DFT results

| crystal | symmetry | system | method | mean atomic volume [Å^3/atom] |
|---|---|---|---|---|
| Zr2N2O | Cc, No. 9 | - | PET-OMAD-S (machine-learned potential) | 13 |
| Ge4Si3 | R3m, No. 160 | -1.2% (0001) biaxial strain | PET-MAD-S 1.6 (machine-learned potential) | 21 |